First-principles data

Nb1 O4 Ti1 (I-4m2), uniaxial strain ∥ [001]: -1% | SevenNet-0 (machine-learned potential) | energy relative to the unstrained cell: 0.337 meV/atom | uniaxial stress, positive in tension: -0.839 GPa
Cu1 Nb1 O3 (C2/m), +1.5% biaxial strain parallel to (100) | PBEsol | energy relative to the unstrained cell: 1.674 meV/atom | mean in-plane stress, positive in tension: 1.298 GPa
Pb1 S4 Sn2 Zn1 (Cm), +3% biaxial strain parallel to (100) | r2SCAN | energy relative to the unstrained cell: 6.605 meV/atom | mean in-plane stress, positive in tension: 1.327 GPa
Al2 As2 Ga1 Sb1 (I-4m2), uniaxial [100] strain of +2.25%, laterally clamped | r2SCAN | energy relative to the unstrained cell: 4.752 meV/atom | uniaxial stress, positive in tension: 2.701 GPa